Calculated properties

PBEsol+D3 run on Ag2SiS3 (Cmc2_1) finished: computed bandgap energy = 1.1 eV